Simulation summary

triclinic SnZr3O8 (P-1), (010) facet by r2SCAN -> surface formation energy 1.30 J/m2
cubic IrFe7 (Im-3m), (211) facet by r2SCAN -> surface formation energy 2.63 J/m2
hexagonal Fe5Si3 (P63/mcm), (10-10) facet by r2SCAN -> surface formation energy 2.21 J/m2
Cr3Si-type OsNb3, (221) facet by PBEsol -> surface formation energy 3.06 J/m2